Computed values

When As substituting for Se (next to 3 Sb) in a sheet of BiSbSe3 (1 in 21) is calculated with BLYP+D3 (remark: doubtful: the moment doesn't fit the electron count, so bands are partly filled on this k-mesh), the M_tot per cell is 0.693 Bohr magnetons and the largest single-site spin moment (m_max) is 0.107 Bohr magnetons.

We ran PBEsol on Al₂GaIn₂N₅ in Cm, #8 and found that its average volume per atom is 12.4 Å³/atom.

When the (11-20) surface of ZrSiC2 in P3m1 (6.6 Å film) is calculated with PBEsol (remark: doubtful: the cells may differ in a second way, such as a distortion that only some of them made, so their differences needn't come from the stated change), the E_vac − E_VBM is 3.72 eV.

We ran PBEsol on Mn in Im-3m (remark: doubtful) and found that its D(E) averaged from about 0.4 eV below to about 0.4 eV above EF is 2.030 states/eV per atom.

We ran PBE on Ta₂HfC₃ in Immm, #71 and found that its a-axis length is 3.200 angstrom, its lattice parameter b is 4.530 angstrom, its lattice parameter c is 9.604 angstrom, its ρ_calc is 13.75 g cm⁻³, its average distance from each atom to its closest neighbor is 2.253 angstrom and its minimum nearest-neighbour distance is 2.250 angstrom.

We ran PBE on In5GaAsN5 in Cm and found that its ρ_calc is 6.365 g cm⁻³, its average distance from each atom to its closest neighbor is 2.145 angstrom, its a-axis length is 6.292 angstrom, its lattice parameter b is 10.89 angstrom, its lattice parameter c is 6.357 angstrom and its conventional unit cell angle β is 109.1 deg.

When a sheet of MnNi2Cl6 in C2/m (2 layers) is calculated with rev-vdW-DF2, the largest single-site spin moment (m_max) is 4.412 Bohr magnetons.

When the (010) face of In₃NPAs in Cm, #8 (4.0 Å film) is calculated with MACE-MPA-0+D3(BJ) (machine-learned potential), the surface energy is 0.66 J m⁻².

We ran PET-MAD-S 1.6+D3(BJ) (machine-learned potential) on a two-dimensional structure of Mo₂SSe₃ in Cm, #8 (3 layers) and found that its cleaving energy is 0.50 J m⁻².

When α-quartz GeO₂ in P3₂21, #154 is calculated with PBE, the ρ_calc is 4.031 g cm⁻³, the average distance from each atom to its closest neighbor is 1.766 angstrom, the a-axis length is 5.089 angstrom, the lattice parameter c is 5.766 angstrom and the mean separation ⟨d⟩ between germanium and its 4 closest neighbors is 1.768 angstrom. Experimentally, it has a density of 4.25 g/cm³ (hexagonal, 298 K) and a = 4.987, c = 5.652 Å (α-quartz type, 299 K).

We ran PBEsol on SnGeSe4 in I-4 and found that its average volume per atom is 28.5 Å³/atom.

We ran r2SCAN on the (110) face of cubic SbNa₃ (10.7 Å film) and found that its conduction band minimum below the vacuum level is 2.68 eV. In the lab, SbNa3 (P63/mmc) shows an electron affinity of 2.1 eV.